DFT-PBE predicts that Al1 K1 O6 Ta1 Y1 in P4mm, no. 99 has a volume of 12.0 Å³/atom.
PET-OMAD-S+D3(BJ) (machine-learned potential) gives Ge1 O8 Si3 in Cmmm, no. 65 (+0.8% biaxial strain parallel to (001)) a volume of 8.2 Å³/atom.